{"formula": "thermal ALD of iridium on (111)-oriented iridium by sequential exposure to Ir(C2H4)2(acetylacetonate) and H2O", "case": "doses: 10 Pa for 2 s then 100 Pa for 10 s, with 5 s purges, acac: acetylacetonate", "xc": "a mean-field microkinetic model on optB88-vdW//rev-vdW-DF2 (worse than guessing on published processes)", "remark": "this model missed its lab check; the model has no sink for the precursor's carbon, so any that stays limits growth; unlimited, CVD-like growth from an endless supply of gas, with solid C favoured", "net areal density of Ir atoms added per cycle at 400 °C [atoms/nm²]": 4.6}
{"formula": "thermal ALD of IrSi on Si-terminated IrSi(011) (axes b < a < c) from Ir(acac)(CO)2, then SiH4", "case": "doses: 10 Pa for 2 s then 100 Pa for 10 s, with 5 s purges, acac: acetylacetonate", "xc": "a mean-field microkinetic model on rev-vdW-DF2 (worse than guessing on published processes)", "remark": "this model missed its lab check; growth from the precursor alone may be false; the precursor already loosens a ligand as it lands; the model has no sink for the precursor's carbon, so any that stays limits growth; saturation is unsure, as dense layers rebuild the surface; no growth of IrSi, with solid SiO2 favoured; that may be false, as this functional puts deposition too far uphill", "net areal density of Ir atoms added per cycle at 100 °C [atoms/nm²]": 0.00, "net areal density of Si atoms added per cycle at 100 °C [atoms/nm²]": 0.00, "net areal density of Ir atoms added per cycle at 200 °C [atoms/nm²]": 0.043, "net areal density of Si atoms added per cycle at 200 °C [atoms/nm²]": 0.072}